With HSE12s, we obtain for Ti4AlSiN2(11-20) (P-6m2) (d_slab = 4.4 Å) (remark: doubtful: it includes the strain energy of another functional's geometry) a surface energy of 2.30 J/m2. With PBEsol, we obtain for Cd3SbBr3 (Pm-3m) a volume of 27.6 Å³/atom. Calculations on Zn3PbSe4 (Pm-3m) with HISS yield a density of states within about 0.4 eV of the Fermi level of 0.127 states/eV per atom, a shear modulus (Hill average) of 33.54 GPa, a Young's modulus (Hill average) of 86.78 GPa, a Poisson's ratio (Hill average) of 0.294, a longitudinal speed of sound in a polycrystal of 4.066 km/s and a transverse speed of sound in a polycrystal of 2.197 km/s. With PBEsol, we obtain for Bi_{Mg} (site 2 of 2) in MgS (Pmmn) (1/24 substitution) a net spin moment of the cell of 1 μB. Calculations on Rh4PtGa5(101) (P4/mmm) (d_slab = 8.6 Å) with HSEsol yield a density of states within about 0.2 eV of the Fermi level of 0.269 states/eV per atom. With r2SCAN, we obtain for CoAl(001) (P2_13) (d_slab = 4.5 Å) a calculated band gap of 0.00 eV. As measured, bulk CoAl (Pm-3m) has a band gap of 0 eV (metallic, no gap). With PET-OMat-S (machine-learned potential), we obtain for Pb_{Hf} (site 1 of 2) in Hf5TiN6 (R32) (1/20 substitution) a substitution energy of 6.70 eV. With r2SCAN, we obtain for a (100) film of Mn2AlSi (about 8 Å thick (on the ordered crystal's own axes), with In for the outermost Al) a calculated band gap of 0.00 eV. Calculations on Ga2GeO5 (Pnnm) with optB88-vdW yield a calculated widest gap near the Fermi level of 2.521 eV and a calculated gap between filled and empty levels of 2.521 eV. With PBE0, we obtain for Cd4Zn4SeO7 (Cm) (middle pair) (remark: doubtful) a calculated widest gap near the Fermi level of 0.714 eV and a calculated gap between filled and empty levels of 0.714 eV. With HSE06, we obtain for Cu5Si (Cm) a density of states within about 0.4 eV of the Fermi level of 0.223 states/eV per atom. Calculations on Hf_{Nb} in cation-ordered rock-salt Li3NbO4 (1/4 substitution) with revTPSS yield a net spin moment of the cell of 1 μB and a largest spin moment on one atom of 0.140 μB. Calculations on Br_{Te} in AuCu2GeTe4 (I-42m) (1/16 substitution) with PET-OMAD-S (machine-learned potential) yield a substitution energy of -0.23 eV. Calculations on Sc6Ag5Sn(001) (Immm) (d_slab = 7.2 Å) with r2SCAN yield a density of states within about 0.2 eV of the Fermi level of 1.008 states/eV per atom. Calculations on ScZr4N4(001) (I4/m) (d_slab = 4.5 Å) with HSE06 yield a density of states within about 0.2 eV of the Fermi level of 0.349 states/eV per atom. With SOGGA, we obtain for Mn substituting for W (next to 8 W) in NbW3Mo2 (P4/mmm) (1 in 12) (remark: doubtful: it includes the strain energy of another functional's geometry) a substitution energy of 0.79 eV. Calculations on neutral Sc_{Ga} (site 1 of 3) in Sc4Ga3Ge (Pmm2) (32 atoms per supercell, pure elements as reference) with SOGGA11 (remark: doubtful: it includes the strain energy of another functional's geometry) yield a formation energy of 2.88 eV. Calculations on the (110) surface of KTlSe3 (Cmc21) (12.0 Å film) with HISS+SOC yield a calculated band gap of 1.79 eV. With HISS, we obtain for a substitutional vanadium impurity at the Pt site (next to 3 Se and 3 Te) in a sheet of Pt3Se4Te2 (1/9 substitution) a net spin moment of the cell of 1 μB and a largest spin moment on one atom of 1.982 μB. Calculations on MgGa2 (P63/mmc) with HISS yield a calculated band gap of 0.00 eV. Calculations on Sc10Ge3Te3 (P-62m) with r²SCAN+rVV10+SOC yield a density of states within about 0.4 eV of the Fermi level of 0.737 states/eV per atom. With r2SCAN, we obtain for neutral Fe_{P} (site 1 of 4) in Fe3CoP4 (Pm) (simulation box of 32 atoms) a density of states within about 0.4 eV of the Fermi level of 0.367 states/eV per atom, a spin polarisation near the Fermi level of -25.43 %, a net spin moment of the cell of 10.51 μB and a largest spin moment on one atom of 3.134 μB. With OFR2, we obtain for neutral Vac_{Pt} in TiMo5PtAl (Pmm2) (32 atoms per supercell, pure elements as reference) (remark: doubtful: it includes the strain energy of another functional's geometry) a formation energy of 4.19 eV. With PET-OMat-S (machine-learned potential), we obtain for Co_{Ni} in ZrNiCuZn (F-43m) (1/8 substitution) a substitution energy of 0.50 eV. With SG4, we obtain for V2WFe (Fm-3m) a volume of 12.8 Å³/atom. Calculations on InGa2Te3 (C2/m) with PET-OMAD-S+D3(BJ) (machine-learned potential) yield a lowest optical phonon at the zone centre (negative if imaginary) of 31.76 cm⁻¹. With HSE06+D3(BJ), we obtain for Al substituting for Si in SiSTe (P-1) (1 in 12) (remark: doubtful) a net spin moment of the cell of 1 μB. With LDA, we obtain for Br_{S} in Zr3N2S (P6_3/mmc) (1/6 substitution) (remark: doubtful: it includes the strain energy of another functional's geometry) a substitution energy of 1.98 eV. Calculations on neutral Vac_{Si} (next to 2 Co, 4 Ni and 3 Pt) in CoPt4Ni3Si4 (Pm) (simulation box of 24 atoms) with HISS yield a density of states within about 0.4 eV of the Fermi level of 0.290 states/eV per atom. With HISS, we obtain for La substituting for Y in YRhH6 (R-3m) (1 in 8) a calculated widest gap near the Fermi level of 2.483 eV and a calculated gap between filled and empty levels of 2.483 eV. Calculations on Ca4S3(10-11) (R-3m) (d_slab = 6.8 Å) with HSE06 (remark: doubtful) yield a work function of 3.64 eV. With r2SCAN, we obtain for neutral Vac_{Ta} in NaBi2TaO6 (R3) (simulation box of 40 atoms) a mean outward shift of the defect site's first shell of neighbours of 0.384 Å and a largest shift of a host atom of 0.515 Å.